First-principles data

Calculations on the Mg-S pair (Mg$_{Ga}$–S$_{O}$) in monoclinic Ga$_{2}$O$_{3}$ (charge +1, on the Ga site with 6 O at 1.94 to 2.07 Å and the O site with 3 Ga at 1.84 to 1.94 Å, atom: S with 1 O at 1.70 Å, 2 Ga at 2.24 to 2.38 Å and 1 Mg at 2.68 Å, part of the defect) with r2SCAN ΔSCF (remark: such values missed their lab check, which had only other elements) yield a S 2p core-level shift with respect to S_O in the 0 charge state of 2.61 eV, a S 2p BE shift due to initial-state effects, relative to the S-on-O defect at q = 0 of 2.46 eV and a final-state contribution to the S 2p core-level shift relative to S on the O site in charge state 0 of 0.15 eV.

With PBEsol ΔSCF on r2SCAN geometries, we obtain for the P-vacancy pair (P$_{S}$–V$_{Mo}$) in 2H-MoS$_{2}$ (2H polytype, at the measured lattice, charge -3, atom: S with 1 P at 2.08 Å and 2 Mo at 2.42 Å, 1.9 Å from the defect) (remark: such values missed their lab check, which had only other elements; an unsure alignment) a S 2p core-electron binding energy shift (ΔCEBE) relative to the pristine lattice of -0.73 eV.